Relaxed structures from a DFT study of these cases:
- an O vacancy with 2 N in place of 2 O beside it near the interface of orthorhombic HfO2(100) on amorphous SiO2
- an O vacancy near the interface of orthorhombic HfO2(100) on amorphous SiO2

They can include metastable forms and reference structures, such as a clean host or a free molecule. Learned potentials proposed many of the starting structures, and made any amorphous part.

A periodic cell (Hf50N2O171Si37, charge +4), relaxed in r2SCAN:
260
Lattice="11.2608 0 0 0.0512 11.2991 0 0 0 25.829" pbc="T T T"
O 11.101 10.237 0.029
O 6.651 1.077 0.114
O 2.801 6.023 0.12
O 4.871 7.666 0.21
O 9.215 1.873 0.262
O 0.267 6.744 0.309
O 7.176 8.836 0.289
O 4.797 4.119 0.419
O 2.392 10.919 0.383
Hf 2.38 1.826 0.903
Hf 9.03 4.085 0.893
Hf 1.034 4.93 0.861
Hf 3.49 9.287 1.042
Hf 11.2 8.567 1.144
Hf 4.56 5.877 1.209
Hf 6.757 10.694 1.218
Hf 5.847 2.769 1.311
Hf 10.385 0.599 1.397
Hf 8.148 7.366 1.383
O 4.19 1.574 1.787
O 10.822 3.676 1.814
O 8.709 10.675 1.754
O 6.489 6.164 1.862
O 1.796 8.412 1.89
O 0.907 1.079 2.445
O 7.639 3.31 2.391
O 1.99 3.387 2.416
O 5.313 10.053 2.42
O 9.857 7.889 2.537
O 3.22 5.566 2.638
O 8.814 5.571 2.571
O 6.446 1.01 2.698
O 4.11 7.895 2.655
O 10.966 10.173 2.663
O 0.692 6.091 2.953
O 7.449 8.563 3.039
O 2.991 10.661 3.035
O 9.733 1.603 3.106
O 5.27 3.924 3.057
Hf 4.573 0.501 3.562
Hf 0.236 2.826 3.551
Hf 6.982 5.076 3.586
Hf 2.363 7.278 3.557
Hf 9.191 9.646 3.66
Hf 3.389 4.037 3.95
Hf 5.589 8.543 3.939
Hf 1.231 10.821 3.939
Hf 7.892 1.798 3.958
Hf 10.225 6.265 3.964
O 3.439 1.932 4.465
O 10.268 4.202 4.512
O 5.767 6.472 4.493
O 1.233 8.729 4.527
O 8.018 11.036 4.521
O 0.48 1.271 5.018
O 7.249 3.54 5.041
O 9.497 8.061 5.042
O 5.003 10.305 5.043
O 2.709 5.787 5.086
O 1.625 3.528 5.188
O 8.387 5.793 5.209
O 10.625 10.322 5.232
O 6.094 1.287 5.273
O 3.901 8.034 5.296
O 4.611 4.221 5.725
O 0.12 6.493 5.739
O 6.873 8.776 5.726
O 9.088 1.999 5.753
O 2.409 11.011 5.75
Hf 2.274 1.777 6.204
Hf 9.051 4.051 6.217
Hf 4.534 6.282 6.214
Hf 11.288 8.584 6.203
Hf 6.779 10.844 6.211
Hf 10.3 0.609 6.533
Hf 8.049 7.378 6.536
Hf 5.839 2.859 6.58
Hf 1.329 5.097 6.573
Hf 3.613 9.623 6.597
O 8.596 10.768 7.135
O 4.085 1.739 7.207
O 10.853 3.951 7.18
O 6.357 6.203 7.151
O 1.85 8.529 7.197
O 0.798 1.113 7.59
O 3.102 5.625 7.647
O 9.804 7.928 7.635
O 7.601 3.421 7.704
O 5.383 10.186 7.705
O 1.961 3.346 7.846
O 8.741 5.64 7.843
O 10.964 10.139 7.798
O 6.481 1.157 7.899
O 4.221 7.939 7.94
O 9.709 1.706 8.412
O 5.267 3.94 8.406
O 0.731 6.245 8.366
O 7.448 8.472 8.405
O 3.045 10.761 8.403
Hf 0.159 2.839 8.843
Hf 2.427 7.39 8.816
Hf 9.099 9.715 8.784
Hf 4.715 0.627 8.867
Hf 6.925 5.184 8.856
Hf 10.124 6.42 9.129
Hf 1.172 10.805 9.071
Hf 3.435 3.972 9.174
Hf 7.87 1.9 9.261
Hf 5.647 8.639 9.306
O 5.671 6.55 9.79
O 1.272 8.742 9.848
O 3.515 1.911 9.925
O 10.47 4.415 9.927
O 8.046 11.149 9.867
O 0.572 1.212 10.12
O 2.755 5.75 10.156
O 9.499 8.154 10.234
O 10.558 10.386 10.293
O 7.309 3.691 10.393
O 8.386 5.936 10.408
O 5 10.434 10.368
O 1.618 3.454 10.451
O 6.155 1.463 10.59
O 3.894 8.131 10.705
O 4.577 4.221 11.016
O 9.199 2.194 11.062
O 0.062 6.665 11.064
O 6.881 8.894 11.09
O 2.131 10.859 11.076
Hf 11.121 8.707 11.31
Hf 2.192 1.594 11.422
Hf 4.428 6.226 11.412
Hf 9.053 4.24 11.46
Hf 1.181 5.13 11.477
Hf 6.818 10.963 11.627
Hf 10.09 0.505 11.672
Hf 8.043 7.439 11.897
Hf 3.634 9.86 11.913
Hf 5.999 3.037 12.054
O 6.294 6.042 12.261
O 8.546 11.081 12.521
O 0.356 1.529 12.645
O 10.941 4.112 12.574
O 2.495 6.062 12.68
O 3.535 0.818 12.797
O 9.707 8.169 12.831
O 11.018 10.182 12.893
O 8.818 5.695 12.978
O 6.135 1.244 13.081
O 2.016 3.345 13.106
O 5.239 10.296 13.142
O 7.738 3.557 13.18
N 2.863 8.41 13.322
Si 0.418 2.94 13.412
O 4.624 3.418 13.493
O 7.127 7.896 13.688
Si 4.846 0.512 13.759
Si 6.181 6.639 13.824
O 4.582 6.857 13.822
N 2.509 9.426 13.941
Si 10.203 9.225 13.98
Si 8.119 4.832 14.201
Si 2.995 6.564 14.222
Si 3.248 3.612 14.28
O 6.722 5.466 14.774
O 0.176 8.507 14.765
O 11.2 2.833 14.879
O 3.023 5.066 14.889
O 9.074 9.587 15.05
O 4.665 0.717 15.349
O 2.861 2.489 15.37
Si 1.616 8.735 15.435
O 9.104 4.83 15.457
O 2.374 7.325 15.525
O 0.339 0.366 15.935
Si 11.09 1.886 16.189
Si 4.043 1.909 16.335
O 9.434 7.345 16.389
O 9.515 1.768 16.476
O 5.045 3.181 16.49
Si 9.036 8.921 16.569
Si 9.491 5.764 16.769
O 1.577 9.577 16.779
O 10.915 5.162 17.238
Si 0.344 10.59 17.178
O 0.637 2.71 17.305
O 7.468 3.068 17.32
O 7.6 9.106 17.306
O 10.236 9.729 17.317
O 3.554 1.465 17.809
Si 8.728 2.217 17.819
Si 6.007 3.569 17.752
O 8.546 5.524 18.02
Si 11.141 3.845 18.188
O 6.034 5.136 18.167
O 0.496 0.179 18.497
O 8.265 0.883 18.57
O 9.753 3.139 18.678
Si 6.949 8.884 18.817
O 5.513 2.676 18.997
Si 7.298 5.798 18.987
O 5.341 8.971 19.103
O 7.297 7.376 19.227
Si 4.156 1.856 19.307
O 0.785 4.229 19.43
O 1.27 6.858 19.657
O 0.638 9.376 19.832
O 7.633 9.966 19.789
Si 8.382 0.05 19.946
Si 0.228 10.913 19.996
O 4.542 0.501 20.062
O 9.942 11.011 20.326
O 3.253 2.707 20.363
O 7.48 5.082 20.415
Si 1.192 5.421 20.406
Si 1.504 8.219 20.508
O 3.048 8.685 20.468
Si 4.653 8.751 20.58
O 2.655 5.161 21.007
O 0.974 0.442 21.1
O 7.835 0.984 21.112
O 5.101 4.351 21.147
O 5.193 7.409 21.311
Si 3.588 3.929 21.415
O 0.144 5.521 21.639
O 5.098 9.908 21.629
Si 4.635 0.16 21.652
Si 6.583 4.637 21.686
O 0.887 8.005 22.002
O 7.217 3.293 22.291
O 3.229 0.349 22.371
Si 7.163 1.694 22.358
Si 1.67 0.642 22.526
O 5.658 1.121 22.455
O 6.46 5.768 22.844
Si 0.35 6.667 22.764
Si 5.433 7.02 22.862
O 3.427 3.663 23.016
O 1.414 2.128 23.116
O 4.038 6.722 23.622
O 10.258 6.769 23.637
O 1.169 10.879 23.636
O 8.014 1.35 23.711
O 6.138 8.226 23.721
O 1.53 6.294 23.796
Si 2.537 2.835 24.078
Si 2.755 6.98 24.599
O 3.321 1.731 24.95
Si 7.854 1.896 25.192
Si 10.074 6.423 25.214
O 2.577 8.497 25.151
Si 5.821 8.687 25.208
Si 1.093 11.066 25.212
O 1.857 3.563 25.436
O 10.579 4.76 25.451
O 7.37 3.4 25.576
O 5.148 10.11 25.615
O 0.548 1.239 25.749
O 8.542 5.871 25.797
O 9.579 7.971 25.824

A periodic cell (Hf50N2O171Si37, charge +4), relaxed in r2SCAN:
260
Lattice="11.2608 0 0 0.0512 11.2991 0 0 0 25.829" pbc="T T T"
O 9.601 7.974 0
O 11.125 10.234 0.029
O 6.673 1.078 0.124
O 2.825 6.015 0.143
O 4.893 7.656 0.213
O 9.236 1.888 0.291
O 0.286 6.743 0.322
O 7.197 8.833 0.283
O 4.812 4.113 0.429
O 2.415 10.911 0.386
Hf 2.397 1.825 0.911
Hf 9.049 4.093 0.912
Hf 1.052 4.928 0.87
Hf 3.512 9.277 1.041
Hf 4.585 5.871 1.226
Hf 11.221 8.569 1.151
Hf 6.775 10.688 1.22
Hf 5.866 2.77 1.328
Hf 10.407 0.598 1.403
Hf 8.168 7.37 1.387
O 4.208 1.572 1.789
O 10.843 3.679 1.825
O 8.728 10.676 1.756
O 6.514 6.164 1.869
O 1.819 8.412 1.892
O 0.928 1.08 2.448
O 7.66 3.311 2.408
O 2.01 3.387 2.423
O 5.327 10.053 2.418
O 9.876 7.891 2.542
O 8.835 5.574 2.577
O 6.465 1.009 2.71
O 3.244 5.567 2.653
O 4.13 7.896 2.659
O 10.986 10.175 2.667
O 0.714 6.093 2.957
O 7.467 8.573 3.038
O 3.009 10.662 3.043
O 9.755 1.601 3.116
O 5.29 3.93 3.063
Hf 4.589 0.501 3.57
Hf 0.255 2.826 3.56
Hf 7.005 5.08 3.599
Hf 2.384 7.28 3.565
Hf 9.212 9.65 3.665
Hf 5.609 8.546 3.945
Hf 1.25 10.822 3.946
Hf 7.912 1.8 3.969
Hf 3.409 4.039 3.962
Hf 10.248 6.268 3.969
O 3.461 1.933 4.474
O 10.29 4.204 4.516
O 5.788 6.478 4.496
O 1.248 8.731 4.526
O 8.044 11.039 4.533
O 0.5 1.272 5.024
O 9.516 8.066 5.043
O 5.026 10.308 5.047
O 7.269 3.545 5.05
O 2.726 5.789 5.093
O 1.649 3.527 5.202
O 8.411 5.798 5.215
O 10.644 10.328 5.242
O 6.121 1.289 5.292
O 3.923 8.036 5.301
O 4.636 4.228 5.726
O 0.14 6.497 5.738
O 6.896 8.782 5.732
O 9.108 2.004 5.763
O 2.43 11.017 5.753
Hf 2.285 1.777 6.215
Hf 9.073 4.058 6.225
Hf 4.557 6.283 6.223
Hf 0.04 8.588 6.208
Hf 6.814 10.845 6.225
Hf 10.317 0.615 6.548
Hf 8.076 7.384 6.545
Hf 5.862 2.869 6.591
Hf 1.343 5.1 6.578
Hf 3.635 9.628 6.597
O 6.381 6.211 7.149
O 4.097 1.762 7.217
O 10.876 3.948 7.173
O 1.87 8.53 7.181
O 8.623 10.776 7.162
O 0.814 1.122 7.6
O 3.114 5.629 7.649
O 9.828 7.931 7.64
O 7.625 3.426 7.71
O 5.402 10.198 7.707
O 10.989 10.143 7.81
O 6.501 1.167 7.92
O 1.964 3.356 7.886
O 8.762 5.657 7.852
O 4.234 7.947 7.952
O 9.735 1.714 8.432
O 5.276 3.958 8.407
O 0.734 6.254 8.359
O 7.484 8.499 8.407
O 3.062 10.776 8.393
Hf 2.417 7.396 8.799
Hf 9.151 9.707 8.814
Hf 4.725 0.647 8.862
Hf 0.155 2.876 8.877
Hf 6.959 5.186 8.861
Hf 1.189 10.832 9.074
Hf 3.44 3.972 9.184
Hf 10.144 6.412 9.161
Hf 7.899 1.911 9.278
Hf 5.683 8.655 9.286
O 5.756 6.588 9.77
O 1.299 8.757 9.837
O 3.532 1.932 9.943
O 10.369 4.391 9.868
O 8.113 11.165 9.901
O 0.597 1.249 10.133
O 2.754 5.76 10.154
O 9.575 8.139 10.243
O 10.617 10.382 10.332
O 7.322 3.695 10.401
O 8.365 5.962 10.443
O 5.01 10.46 10.361
O 6.182 1.454 10.597
O 1.644 3.515 10.557
O 3.938 8.157 10.71
O 4.643 4.216 11.009
O 2.187 10.908 11.03
O 9.199 2.208 11.109
O 0.147 6.636 11.127
O 6.901 8.923 11.079
Hf 4.452 6.215 11.338
Hf 2.197 1.626 11.439
Hf 11.201 8.688 11.361
Hf 9.069 4.263 11.471
Hf 6.848 10.961 11.635
Hf 10.1 0.509 11.686
Hf 1.371 5.216 11.679
Hf 3.651 9.848 11.829
Hf 8.01 7.472 11.949
Hf 6.007 2.993 12.056
O 6.097 6.302 12.463
O 0.377 1.579 12.646
O 10.953 4.171 12.583
O 8.56 11.091 12.556
O 2.005 8.624 12.728
O 3.498 0.739 12.837
N 2.823 6.204 12.805
O 9.668 8.256 12.801
O 11.018 10.246 12.936
O 8.759 5.734 12.972
O 6.123 1.191 13.086
O 5.239 10.239 13.107
O 1.985 3.44 13.235
O 7.672 3.61 13.197
Si 0.379 2.982 13.437
O 4.583 3.287 13.464
N 2.433 9.278 13.737
Si 4.841 0.438 13.76
O 7.226 8.005 13.786
Si 6.165 6.858 14.045
Si 10.146 9.292 13.971
Si 8.07 4.888 14.209
Si 3.28 3.506 14.352
Si 3.26 6.38 14.446
O 4.671 7.199 14.527
O 0.076 8.467 14.723
O 6.729 5.562 14.832
O 11.087 2.813 14.877
O 3.26 4.919 15.108
O 9.074 9.659 15.093
Si 1.55 8.662 15.271
O 4.686 0.619 15.358
O 2.847 2.349 15.386
O 9.108 4.86 15.425
O 2.28 7.26 15.378
O 0.352 0.375 15.908
Si 11.036 1.861 16.19
Si 4.054 1.799 16.346
O 9.444 7.367 16.395
O 9.478 1.666 16.526
O 5.021 3.105 16.457
Si 9.088 8.951 16.593
O 1.66 9.569 16.564
Si 9.478 5.781 16.749
Si 0.46 10.56 17.108
O 7.45 3.106 17.233
O 10.889 5.158 17.238
O 0.576 2.692 17.307
O 10.347 9.714 17.305
O 7.668 9.148 17.355
Si 5.983 3.571 17.695
O 3.597 1.376 17.832
Si 8.653 2.218 17.809
O 8.511 5.536 17.98
O 5.996 5.142 18.107
Si 11.085 3.836 18.187
O 0.783 0.049 18.449
O 8.05 0.961 18.599
O 9.689 3.137 18.662
Si 7.26 5.796 18.943
Si 6.989 8.903 18.851
O 5.516 2.701 18.965
O 5.383 9.031 19.137
O 7.266 7.369 19.216
Si 4.198 1.833 19.311
O 0.729 4.216 19.432
O 1.264 6.845 19.666
O 7.725 9.947 19.833
Si 8.391 0.086 19.916
O 0.542 9.327 19.93
Si 0.302 10.907 19.931
O 10.014 11.206 20.036
O 4.651 0.516 20.095
O 3.258 2.67 20.345
O 7.446 5.058 20.358
Si 1.177 5.401 20.403
O 3.038 8.713 20.408
Si 1.507 8.203 20.525
Si 4.644 8.768 20.582
O 2.648 5.122 20.973
O 0.996 0.409 21.093
O 5.093 4.316 21.143
O 7.937 0.917 21.192
O 5.16 7.411 21.307
Si 3.579 3.896 21.4
Si 4.673 0.167 21.684
Si 6.582 4.614 21.651
O 0.154 5.501 21.656
O 5.064 9.898 21.671
O 0.981 7.956 22.046
O 7.241 3.277 22.247
O 3.255 0.412 22.361
Si 7.218 1.68 22.378
Si 1.684 0.639 22.518
O 5.72 1.09 22.498
O 6.468 5.757 22.799
Si 0.389 6.632 22.789
Si 5.436 7.005 22.85
O 3.412 3.643 23.002
O 1.396 2.118 23.117
O 4.053 6.692 23.628
O 10.292 6.768 23.649
O 1.211 10.869 23.636
O 8.067 1.382 23.738
O 6.149 8.202 23.717
O 1.552 6.232 23.831
Si 2.525 2.825 24.075
Si 2.776 6.953 24.61
O 3.318 1.724 24.944
O 2.597 8.476 25.149
Si 7.878 1.908 25.219
Si 10.095 6.424 25.224
Si 5.84 8.674 25.204
Si 1.119 11.062 25.212
O 1.866 3.558 25.439
O 10.596 4.76 25.463
O 7.385 3.409 25.6
O 5.168 10.1 25.608
O 0.568 1.232 25.751
O 8.562 5.875 25.803

A periodic cell (Hf50N2O171Si37, charge +2), relaxed in r2SCAN:
260
Lattice="11.2608 0 0 0.0512 11.2991 0 0 0 25.829" pbc="T T T"
O 6.64 1.072 0.121
O 2.815 5.995 0.169
O 4.877 7.627 0.22
O 9.206 1.897 0.296
O 0.265 6.737 0.322
O 7.177 8.827 0.271
O 4.79 4.117 0.419
O 2.385 10.891 0.364
Hf 2.357 1.817 0.908
Hf 9.014 4.101 0.919
Hf 1.025 4.916 0.87
Hf 3.485 9.267 1.045
Hf 11.194 8.57 1.144
Hf 6.743 10.679 1.22
Hf 5.828 2.771 1.333
Hf 4.564 5.853 1.272
Hf 10.377 0.595 1.393
Hf 8.145 7.369 1.385
O 8.698 10.681 1.731
O 4.171 1.574 1.772
O 10.809 3.681 1.815
O 6.497 6.169 1.869
O 1.79 8.405 1.876
O 0.892 1.083 2.426
O 7.621 3.313 2.405
O 1.971 3.391 2.402
O 5.277 10.047 2.394
O 9.844 7.894 2.53
O 8.806 5.576 2.565
O 10.951 10.177 2.645
O 6.421 1.007 2.703
O 3.197 5.567 2.679
O 4.091 7.888 2.656
O 5.244 3.959 3.041
O 0.678 6.094 2.954
O 7.429 8.591 3.011
O 2.965 10.666 3.023
O 9.718 1.599 3.099
Hf 4.546 0.501 3.573
Hf 0.212 2.831 3.566
Hf 6.975 5.086 3.616
Hf 2.345 7.283 3.581
Hf 9.18 9.653 3.668
Hf 5.574 8.547 3.949
Hf 1.208 10.825 3.945
Hf 7.871 1.802 3.978
Hf 3.364 4.043 3.988
Hf 10.214 6.271 3.977
O 3.418 1.94 4.451
O 10.239 4.204 4.498
O 5.747 6.481 4.493
O 1.196 8.736 4.505
O 8.002 11.041 4.51
O 0.457 1.277 5.005
O 7.218 3.55 5.046
O 9.471 8.07 5.028
O 4.98 10.31 5.022
O 2.675 5.802 5.123
O 1.61 3.532 5.202
O 8.371 5.803 5.2
O 10.608 10.334 5.227
O 6.087 1.293 5.285
O 3.887 8.038 5.29
O 9.066 2.01 5.748
O 4.584 4.239 5.723
O 0.094 6.496 5.731
O 6.854 8.789 5.704
O 2.383 11.023 5.728
Hf 2.238 1.781 6.228
Hf 9.023 4.063 6.238
Hf 11.254 8.593 6.22
Hf 6.772 10.852 6.233
Hf 4.502 6.294 6.254
Hf 10.268 0.621 6.559
Hf 5.792 2.866 6.621
Hf 1.298 5.111 6.614
Hf 8.02 7.391 6.556
Hf 3.578 9.635 6.598
O 10.843 3.943 7.145
O 6.327 6.21 7.141
O 1.838 8.509 7.139
O 8.582 10.786 7.136
O 4.052 1.727 7.171
O 0.771 1.135 7.588
O 9.777 7.933 7.616
O 7.571 3.412 7.699
O 3.078 5.641 7.714
O 5.343 10.208 7.668
O 8.685 5.65 7.818
O 10.932 10.155 7.793
O 6.443 1.174 7.92
O 1.93 3.373 7.906
O 4.185 7.958 7.944
O 0.696 6.254 8.341
O 9.697 1.704 8.418
O 5.192 3.948 8.411
O 7.423 8.53 8.363
O 2.998 10.783 8.37
Hf 2.369 7.414 8.827
Hf 9.106 9.717 8.843
Hf 4.675 0.644 8.88
Hf 0.119 2.901 8.907
Hf 6.904 5.153 8.865
Hf 10.081 6.419 9.149
Hf 1.123 10.839 9.084
Hf 7.872 1.891 9.293
Hf 3.33 4.022 9.295
Hf 5.633 8.706 9.278
O 5.747 6.617 9.747
O 1.18 8.781 9.709
O 10.22 4.34 9.763
O 7.975 11.138 9.835
O 3.509 1.966 9.931
O 0.549 1.28 10.131
O 9.463 8.146 10.205
O 2.681 5.855 10.312
O 4.982 10.464 10.312
O 7.297 3.67 10.394
O 8.29 5.948 10.421
O 10.545 10.434 10.351
O 6.133 1.464 10.6
O 1.637 3.571 10.634
O 3.873 8.172 10.678
O 4.687 4.281 10.991
O 11.158 6.516 10.964
O 2.099 10.9 10.999
O 9.193 2.204 11.119
O 6.831 8.915 11.071
Hf 4.518 6.268 11.314
Hf 2.144 1.641 11.409
Hf 9.073 4.271 11.444
Hf 11.213 8.633 11.373
Hf 6.756 10.945 11.615
Hf 10.129 0.517 11.764
Hf 8.007 7.503 11.913
Hf 3.448 9.746 11.93
Hf 1.371 5.667 11.97
Hf 5.965 2.984 12.051
O 6.071 6.435 12.52
N 1.42 7.735 12.494
O 8.491 11.149 12.482
O 10.899 4.299 12.613
O 0.423 1.731 12.659
O 9.621 8.321 12.764
O 3.352 0.703 12.863
O 8.71 5.762 12.944
O 3.27 6.034 12.989
O 10.977 10.309 13.005
O 6.009 1.157 13.07
O 5.086 10.204 13.109
O 7.606 3.632 13.197
N 2.265 8.7 13.27
O 4.458 3.236 13.388
Si 0.352 3.132 13.473
O 1.879 3.794 13.457
Si 4.716 0.415 13.736
O 7.279 8.093 13.798
Si 10.154 9.274 13.981
Si 6.212 6.973 14.103
Si 8.045 4.914 14.18
Si 3.272 3.6 14.395
Si 3.442 6.398 14.604
O 4.773 7.311 14.74
O 6.752 5.632 14.843
O 11.269 8.401 14.754
O 10.994 2.791 14.876
Si 1.606 8.519 14.888
O 9.092 9.663 15.121
O 3.549 4.931 15.249
O 4.599 0.598 15.341
O 2.189 7.071 15.335
O 2.823 2.418 15.403
O 9.1 4.839 15.389
O 0.391 0.365 15.866
O 1.824 9.558 16.128
Si 11.02 1.81 16.17
Si 4.022 1.796 16.319
O 5.07 3.036 16.44
O 9.44 7.321 16.404
O 9.479 1.567 16.578
Si 9.211 8.927 16.59
Si 9.486 5.737 16.717
Si 0.675 10.428 16.913
O 7.471 3.076 17.242
O 10.889 5.092 17.211
O 10.557 9.6 17.231
O 0.56 2.621 17.312
O 7.829 9.175 17.428
Si 5.997 3.534 17.681
O 3.568 1.392 17.815
Si 8.655 2.173 17.831
O 8.53 5.481 17.964
O 6.012 5.111 18.096
Si 11.085 3.786 18.174
O 1.139 11.069 18.329
O 7.988 0.977 18.676
O 9.692 3.099 18.678
Si 7.285 5.765 18.919
Si 7.116 8.894 18.89
O 5.507 2.684 18.961
O 7.331 7.337 19.213
O 5.501 9.032 19.169
Si 4.188 1.809 19.283
O 0.733 4.183 19.417
O 1.279 6.806 19.661
O 10.166 11.282 19.723
Si 0.438 10.843 19.788
Si 8.529 0.071 19.902
O 7.871 9.915 19.901
O 4.623 0.468 20.042
O 0.517 9.265 20.019
O 3.262 2.631 20.346
O 7.449 5.034 20.342
O 3.077 8.67 20.34
Si 1.191 5.361 20.39
Si 1.546 8.155 20.526
Si 4.685 8.734 20.565
O 2.67 5.084 20.948
O 1.079 0.358 20.999
O 5.109 4.25 21.162
O 8.216 0.844 21.269
O 5.172 7.375 21.309
Si 3.587 3.854 21.4
Si 4.696 0.141 21.633
Si 6.605 4.565 21.636
O 0.181 5.459 21.657
O 5.056 9.868 21.665
O 1.091 7.877 22.064
O 7.313 3.226 22.178
Si 7.328 1.627 22.337
O 3.302 0.432 22.352
O 5.826 1.036 22.357
Si 1.712 0.617 22.457
O 6.478 5.706 22.789
Si 0.429 6.58 22.801
Si 5.439 6.953 22.854
O 3.398 3.619 23
O 1.391 2.096 23.053
O 4.055 6.633 23.627
O 10.32 6.756 23.638
O 1.223 10.867 23.593
O 6.139 8.154 23.723
O 8.067 1.368 23.761
O 1.564 6.158 23.861
Si 2.489 2.801 24.06
Si 2.785 6.912 24.626
O 3.272 1.698 24.93
O 2.601 8.444 25.127
Si 7.847 1.908 25.232
Si 10.081 6.419 25.217
Si 5.816 8.646 25.207
Si 1.1 11.053 25.177
O 1.826 3.544 25.415
O 10.567 4.755 25.456
O 7.352 3.409 25.594
O 5.142 10.075 25.588
O 0.537 1.219 25.718
O 8.538 5.876 25.786
O 9.582 7.968 25.81
O 11.108 10.217 25.818
